3C-SiC (F-43m) with Al on 1.56% of the C sites (7.6×10²⁰ cm⁻³) (periodic array of neutral dopants, at the undoped r2SCAN lattice, no spin-orbit coupling) was studied in r²SCAN (remark: not checked against measurements), where its computed mean energy of the lowest minority-spin impurity band in the gap (above the valence band edge) equals 1.13 eV, its computed bottom of the lowest minority-spin impurity band in the gap (above the valence band edge) equals 0.98 eV, its computed top of the lowest minority-spin impurity band in the gap (above the valence band edge) equals 1.58 eV, its electron occupation of the lowest spin-down (minority) impurity band in the gap equals 96 %, its share on Al of the lowest minority-spin impurity band in the gap equals 20 % and its contribution of the neighbors of Al to the lowest minority-spin impurity band in the gap equals 33 %.
The ligand transfer O* + CCl4 → O-CCl3* + Cl*, which hands Cl to a top Ti atom (originally bonded to 5 O) on clean rutile TiO2(110) surface (cell area 1.15 nm²) was studied in r2SCAN+rVV10 (remark: sensitive to the slab's thickness; the saddle may be that of another motion), where its Cl-Ti separation at the saddle point (bond formed in the reaction) equals 2.32 Å, its C-O separation at the saddle point (bond formed in the reaction) equals 2.90 Å, its C-Cl separation at the saddle point (bond broken in the reaction) equals 3.64 Å and its minimum possible magnitude of the TS imaginary frequency equals 40 cm^-1.
Within DFT-LDA, rock salt-type AlN:Gd (8.33% of cations) (zero pressure, one Al44Gd4N48 SQS) (remark: not checked against measurements) is found to have a lattice parameter a of 4.120 Å.
A Ga atom (neighbours O at 1.78, 1.80 and 1.81 Å; nearest metal Ga at 2.58 Å; 1.83 Å from the defect) at an O vacancy (charge +1; the missing O was bonded to 3 Ga; nearest metals Ga at 1.8 Å, Ga at 2.0 Å, Ga at 2.4 Å, Ga at 2.8 Å and Zn at 3.4 Å) in a-InGaZnO4 model prepared by cooling at 3 K/ps was studied in HSE06 on r2SCAN geometries (remark: not checked against measurements; a learned potential made the glass; this method's Ga and In couplings were 30 to 70% too small in two measured radicals; the isotropic part lacks core polarization; this form is never the stable one in HSE06), where its a_iso for ⁶⁹Ga equals 195 MHz, its smallest-magnitude ⁶⁹Ga A-tensor principal value equals 141 MHz, its intermediate-magnitude principal value of the ⁶⁹Ga hyperfine tensor equals 150 MHz and its ⁶⁹Ga HFC tensor principal value of greatest magnitude equals 294 MHz.
Within DD-RSH-CAM, Si on O's site in rhombohedral YOF (space group R-3m) (remark: an unsure finite-size correction; the host's gap may be too wide) is found to have a (6+/5+) charge transition level above the VBM of 5.25 eV and a (6+/5+) charge transition level below the CBM of 3.28 eV.
Cr on Al's site at the intrinsic stacking fault on (111) in Al (space group Fm-3m) was studied in RPBE on r2SCAN geometries (remark: not checked against measurements; the reference site may not be converged), where its E_seg at the site nearest the fault plane, negative for binding equals 0.052 eV and its E_seg at the most stable site near the fault, negative for binding equals -0.028 eV.
Within ωB97M-V/SMD//B3LYP-D4, the aqueous reaction HF + H15FOSi10 (SMILES O[Si]1(F)[SiH]2[SiH2][SiH]3[SiH2][SiH]([SiH2]2)[SiH2][SiH]1[SiH2]3) → H16F2OSi10 (SMILES O[Si](F)(F)[SiH]1[SiH2][SiH]2[SiH2][SiH2][SiH2][SiH]([SiH2]2)[SiH2]1) (undissociated molecules at 1 mol/L in pure water, no explicit solvent) (remark: checked against only a few measurements; the continuum hydrates HF too weakly) is found to have a ΔG at 25 °C of -111.5 kJ mol⁻¹ and a reaction electronic energy of -142.2 kJ mol⁻¹.
trivalent Si center back-bonded to two Si atoms and one O atom near the Si(001)/SiO2 interface (1.2 Å into the Si from interface 1, total charge 0, reaction: Si-H + HF → Si-F + H2) was studied in HISS + transition-state theory with a kT/h prefactor (remark: one path at one site in one model; the reactants have a lower arrangement; not checked against measurements), where its log10 kf (kf in s⁻¹, ZPE-corrected) at 125 °C equals 0.2 and its log10 kf (kf in s⁻¹, ZPE-corrected) at 400 °C equals 5.6.